{"formula": "gaseous Ga2(C7H13N2)2(Me)4 in the saturated vapor over solid Ga2(C7H13N2)2(Me)4 (C7H13N2 has SMILES CC(C)[N-]C1=NCCC1)", "case": "molecular crystal, sp. gr. P21/c, Z(primitive) = 2, assumed isotypic with the Al analogue", "xc": "rev-vdW-DF2", "remark": "this method missed its lab check on differences between like compounds; melting and decomposition are ignored; this method overstates metal-organics' vapor pressures, on average over tenfold; this functional's sublimation energies depend on the pseudopotentials", "mole fraction (at the temperature where the vapor pressure is 1 Torr)": 0.00011}
{"formula": "gaseous Ga2I6 in the saturated vapor over solid Ga2I6", "case": "molecular crystal, space group P21/c, 2 formula units per primitive cell", "xc": "r2SCAN-D4//rev-vdW-DF2", "remark": "the same calculation in rev-vdW-DF2 missed its lab check on differences between like compounds; melting and decomposition are ignored", "mole fraction (at the temperature where the vapor pressure is 1 Torr)": 0.40}
{"formula": "gaseous YC12H42N3Si6 in the saturated vapor over solid Y2(C4H14NSi2)6 (C4H14NSi2 has SMILES C[SiH](C)[N-][SiH](C)C)", "case": "crystal of discrete molecules packed in P-1, 2 f.u. in the primitive cell", "xc": "r2SCAN+rVV10//rev-vdW-DF2", "remark": "the same calculation in rev-vdW-DF2 missed its lab check on differences between like compounds; melting and decomposition are ignored", "mole fraction (at the temperature where the vapor pressure is 1 Torr)": 1}
{"formula": "gaseous InC8H18NO in the saturated vapor over solid In2(C6H12NO)2(Me)4 (C6H12NO has SMILES CC([O-])=NC(C)(C)C)", "case": "molecular crystal, space group P-1, hypothetical packing copied from the Al analogue", "xc": "PBE0-D4//rev-vdW-DF2", "remark": "the same calculation in rev-vdW-DF2 missed its lab check on differences between like compounds; melting and decomposition are ignored; this method overstates metal-organics' vapor pressures, on average over tenfold", "mole fraction (at the temperature where the vapor pressure is 1 Torr)": 0.29}
{"formula": "gaseous AlC6H16NO in the saturated vapor over solid Al2(C4H10NO)2(Me)4 (C4H10NO has SMILES CNCCC[O-])", "case": "crystal of discrete molecules packed in P21/c, 2 f.u. in the primitive cell", "xc": "rev-vdW-DF2", "remark": "this method missed its lab check on differences between like compounds; melting and decomposition are ignored; this method overstates metal-organics' vapor pressures, on average over tenfold; this functional's sublimation energies depend on the pseudopotentials", "mole fraction (at the temperature where the vapor pressure is 1 Torr)": 0.93}
{"formula": "gaseous Hf2I8 in the saturated vapor over solid HfI4", "case": "chain structure, space group C2/c, 4 formula units per primitive cell", "xc": "rev-vdW-DF2", "remark": "this method missed its lab check on differences between like compounds; melting and decomposition are ignored; the crystal's vibrations may need more k-points; this functional's sublimation energies depend on the pseudopotentials", "mole fraction (at the temperature where the vapor pressure is 1 Torr)": 4.2e-08}
{"formula": "gaseous Sn(Me)3(OH) in the saturated vapor over solid Sn(Me)3(OH)", "case": "chain structure, space group P21, an ordered model of a disordered crystal", "xc": "PBE0-D4//rev-vdW-DF2", "remark": "the same calculation in rev-vdW-DF2 missed its lab check on differences between like compounds; melting and decomposition are ignored; this method overstates metal-organics' vapor pressures, on average over tenfold", "mole fraction (at the temperature where the vapor pressure is 1 Torr)": 1}
{"formula": "gaseous Al2(C4H7O3)2(Me)4 in the saturated vapor over solid Al2(C4H7O3)2(Me)4 (C4H7O3 has SMILES COC(=O)C(C)[O-])", "case": "molecular crystal, sp. gr. P21/c, Z(primitive) = 2, assumed isotypic with the Ga analogue", "xc": "rev-vdW-DF2", "remark": "this method missed its lab check on differences between like compounds; melting and decomposition are ignored; this method overstates metal-organics' vapor pressures, on average over tenfold; this functional's sublimation energies depend on the pseudopotentials", "mole fraction (at the temperature where the vapor pressure is 1 Torr)": 0.93}
{"formula": "gaseous La2(C4H14NSi2)6 in the saturated vapor over solid La2(C4H14NSi2)6 (C4H14NSi2 has SMILES C[SiH](C)[N-][SiH](C)C)", "case": "crystal of discrete molecules packed in P-1, 2 f.u. in the primitive cell", "xc": "r2SCAN+rVV10//rev-vdW-DF2", "remark": "the same calculation in rev-vdW-DF2 missed its lab check on differences between like compounds; melting and decomposition are ignored", "mole fraction (at the temperature where the vapor pressure is 1 Torr)": 6.6e-06}
{"formula": "gaseous Zn4(dmae)4(Me)4 in the saturated vapor over solid Zn4(dmae)4(Me)4", "case": "crystal of discrete molecules packed in P42/n, 2 f.u. in the primitive cell", "xc": "r2SCAN-D4//rev-vdW-DF2", "remark": "the same calculation in rev-vdW-DF2 missed its lab check on differences between like compounds; melting and decomposition are ignored; this method overstates metal-organics' vapor pressures, on average over tenfold", "mole fraction (at the temperature where the vapor pressure is 1 Torr)": 0.94}
{"formula": "gaseous VOF3 in the saturated vapor over solid VOF3", "case": "layered form in space group P21/c, primitive cell containing 4 formula units", "xc": "PBE0-D4//rev-vdW-DF2", "remark": "the same calculation in rev-vdW-DF2 missed its lab check on differences between like compounds; melting and decomposition are ignored; the volume may be wrong, to judge by measurements", "mole fraction (at the temperature where the vapor pressure is 1 Torr)": 1}
{"formula": "gaseous Nb4Cl16F4 in the saturated vapor over solid Nb4Cl16F4", "case": "molecular solid crystallizing in P-1, primitive cell containing 1 formula unit", "xc": "r2SCAN-D4//rev-vdW-DF2", "remark": "the same calculation in rev-vdW-DF2 missed its lab check on differences between like compounds; melting and decomposition are ignored", "mole fraction (at the temperature where the vapor pressure is 1 Torr)": 7.8e-05}
{"formula": "gaseous CuC3F5O2 in the saturated vapor over solid Cu4(C3F5O2)4 (C3F5O2 has SMILES O=C([O-])C(F)(F)C(F)(F)F)", "case": "disordered molecular crystal modeled as ordered, space group P-1, 2 formula units in the primitive cell", "xc": "rev-vdW-DF2", "remark": "this method missed its lab check on differences between like compounds; melting and decomposition are ignored; this method overstates metal-organics' vapor pressures, on average over tenfold; the crystal's bond lengths may be wrong, to judge by measurements; a very soft mode may overstate the entropy and pressure; this functional's sublimation energies depend on the pseudopotentials", "mole fraction (at the temperature where the vapor pressure is 1 Torr)": 1.6e-17}
{"formula": "gaseous Ti2(OiPr)4Cl4 in the saturated vapor over solid Ti2(OiPr)4Cl4", "case": "molecular crystal, space group P21/c, 2 formula units per primitive cell", "xc": "r2SCAN+rVV10//rev-vdW-DF2", "remark": "the same calculation in rev-vdW-DF2 missed its lab check on differences between like compounds; melting and decomposition are ignored; a very soft mode may overstate the entropy and pressure", "mole fraction (at the temperature where the vapor pressure is 1 Torr)": 1.7e-05}